Q: What does r²SCAN give for Ag substituting for Cd (site 3 of 5) in Cd5Se2Te3 in Cm (1 in 15)?
A: The unit-cell edge length a is 7.782 Å, the b is 4.496 Å, the cell length c is 18.68 Å, the average distance from the impurity site to the 4 nearest atoms is 2.744 Å and the ΔV/V (per-atom volumes) is -0.873 %.

Task: estimate the GGA-PBE result for the (100) surface of RuAl2 in I4/mmm (7.9 Å film).
Answer: work function φ 4.3 eV